## Na3Li2Cu3Ti4O12 (C2/m, no. 12), window: 50 135
r2SCAN+U results
ν of the strongest IR band within 50–135 cm⁻¹: 105 cm⁻¹
integrated intensity of the strongest infrared band in the 50–135 cm⁻¹ region: 13 km/mol per formula unit
volume-normalised total infrared band strength in the range 50–135 cm⁻¹: 0.08 km/mol per Å³
strongest IR line intensity at 50–135 cm⁻¹ normalized to the sum over the entire spectrum: 0.00 %
maximum zone-center phonon frequency without the nonanalytic correction: 746 cm⁻¹